Simulation summary

MS1 predicts that Co4NiAl3 (space group P4mm) has an electronic DOS in a window of about ±0.2 eV centered on the Fermi energy of 0.440 states/eV per atom, a spin polarisation of the electronic states near the Fermi level of -19.10 % and a largest atomic spin magnetic moment of 1.990 μB.
TASK gives LaTa2Ge2 (space group I4/mmm) ((100) biaxial strain, ε = +0.75%) an electronic DOS in a window of about ±0.2 eV centered on the Fermi energy of 0.262 states/eV per atom.
PBEsol+D3(BJ)-ATM gives Ce2O2Cl5 (space group Cmmm) an electronic DOS in a window of about ±0.2 eV centered on the Fermi energy of 0.642 states/eV per atom.
PBEsol gives ZrHfCu (space group P4/mmm) an electronic DOS in a window of about ±0.2 eV centered on the Fermi energy of 0.548 states/eV per atom and an energy per atom referenced to the P4/nmm structure of -0.30 meV atom⁻¹.